Computed values

1. Zn2TiO4 in P4322, Sc substituting for Ti, 1 in 4: r2SCAN meta-GGA unit cell dimension a 5.998 Å, unit cell dimension c 8.478 Å, mean dopant-site bond length (CN = 6) 2.090 Å, atomic volume change ΔΩ/Ω_0 1.116 %
2. HfZrIr2Sn2 in Pmn2_1: SCAN (remark: doubtful: it includes the strain energy of another functional's geometry) mixing energy relative to HfIrSn and ZrIrSn in the Pnma structure 0.767 meV atom⁻¹
3. Pd2Ge in P31m: r2SCAN+SOC N(E) within ~0.4 eV of E_F 0.240 states/eV per atom
4. Cd3Zn2Se2Te3 in Imm2: r2SCAN+rVV10 formation enthalpy -0.59 eV/atom
5. Mg4Se3S in P-43m: r2SCAN meta-GGA bulk modulus 53 GPa
6. Mn2Cr3FeO8 in R-3m, neutral iron antisite on the manganese site, 28-site supercell: vdW-DF-cx (remark: doubtful: the moment doesn't fit the electron count, so bands are partly filled on this k-mesh) total magnetization of the cell 7.352 μB, largest on-site spin moment 4.272 μB
7. Be2Hf in P6/mmm, (11-20) surface, 7.5 Å film: r2SCAN meta-GGA average nearest-neighbor distance 2.320 Å, z_max − z_min of the slab's atomic positions 5.580 Å, shortest interatomic distance 2.150 Å
8. PtPd2Cu9 in P4/mmm, neutral Pt vacancy, 48-atom cell: HSE06 hybrid DFT N(E) within ~0.4 eV of E_F 0.243 states/eV per atom
9. FrNbF6 in R-3, (11-20) surface, 12.2 Å film: r2SCAN meta-GGA VBM depth below vacuum 9.87 eV
10. MgLaPt4Al2 in R-3m, (11-20) surface, 10.7 Å film: HSE06 hybrid DFT (remark: doubtful: it includes the strain energy of another functional's geometry) E_surf 1.37 J m-2
11. Pt2SSe3, indium dopant on a platinum site (next to 6 Se) in a sheet, 1/12 substitution: r2SCAN meta-GGA (remark: doubtful: the moment doesn't fit the electron count, so bands are partly filled on this k-mesh) total magnetization of the cell 0.897 μB, largest on-site spin moment 0.105 μB
12. FrRb2Br3 in P-3m1, neutral missing francium atom, 24-atom cell, chemical potentials of the pure elements: revTPSS (remark: doubtful: it includes the strain energy of another functional's geometry) E_f 4.70 eV
13. LaPtRhGe2, slab model of the (100) surface, film thickness ~8 Å, plane indexed on the ordered lattice, Ru replacing the outermost Pt atoms: r2SCAN meta-GGA N(E) within ~0.2 eV of E_F 0.481 states/eV per atom
14. Sr4OCl6 in P63mc, neutral He interstitial, 44-atom cell, from the pure elements: DFT (PBEsol) E_f 0.15 eV
15. Hf3Zr4TaN8 in R-3m: DFT (PBEsol) N(E) within ~0.4 eV of E_F 0.320 states/eV per atom
16. Ca2ScAg3 in P4/mmm, neutral Ag vacancy (13-fold site), 24-atom cell: r2SCAN+D3(BJ) N(E) within ~0.4 eV of E_F 0.731 states/eV per atom
17. CaMg3 in P6_3/mmc, hafnium dopant on a calcium site, 1/12 substitution: r2SCAN meta-GGA N(E) within ~0.4 eV of E_F 0.571 states/eV per atom
18. Ni2AuInSb(11-20) slab in P3m1, 8.5 Å slab: rVV10 vacuum work function 4.73 eV
19. B2 NiMn in Pm-3m: BLYP N(E) within ~0.4 eV of E_F 0.740 states/eV per atom, spin polarisation in the vicinity of the Fermi level -51.84 %, largest on-site spin moment 3.564 μB
20. TiRhP in P31m: r2SCAN meta-GGA unit cell dimension a 6.250 Å, unit cell dimension c 3.654 Å
21. Cd4SSe2Te in I-42m, (100) surface, 6.1 Å film: HISS electron affinity χ 3.46 eV
22. La2SeF2Cl2 in R-3m: rVV10 second-order elastic constant C13 21.23 GPa, second-order elastic constant C33 35.72 GPa, second-order elastic constant C44 16.34 GPa, Poisson's ratio ν_H in the Hill approximation 0.279
23. Ba4As2ClI in P2/m, Se substituting for Cl, 1 in 4: r2SCAN+rVV10 substitution energy 1.43 eV
24. UPtAl(10-10) slab in P-62m, 5.9 Å slab: MACE-MPA-0 (machine-learned potential) E_surf 1.55 J m-2
25. CaScZnGa(110) slab in F-43m, 9.7 Å slab: DFT (PBEsol) vacuum work function 3.32 eV
26. Y4CuIn(010) slab in P2_1/m, 3.5 Å slab: r2SCAN+SOC (remark: doubtful: it includes the strain energy of another functional's geometry) E_surf 1.16 J m-2
27. thallium triiodide(010) slab in Pnma, 15.5 Å slab: HSE06 hybrid DFT VBM depth below vacuum 6.61 eV
28. Cs2Ni3S4(110) slab in Fmmm, 10.1 Å slab: r2SCAN meta-GGA average nearest-neighbor distance 2.441 Å, z_max − z_min of the slab's atomic positions 8.358 Å, shortest interatomic distance 2.093 Å
29. CuGaGe in F-43m, (110) surface, 10.2 Å film: r2SCAN meta-GGA average nearest-neighbor distance 2.482 Å, z_max − z_min of the slab's atomic positions 8.309 Å, shortest interatomic distance 2.430 Å
30. Ga4BiSb3S8 in R-3m: HSE06 hybrid DFT calculated band gap E_g 0.00 eV
31. Nb2CuAl3 in P6_3/mmc: OFR2 N(E) within ~0.4 eV of E_F 0.344 states/eV per atom
32. Ba3SiI2 in Fddd: r2SCAN+rVV10+SOC (remark: doubtful: it includes the strain energy of another functional's geometry) formation enthalpy -1.47 eV/atom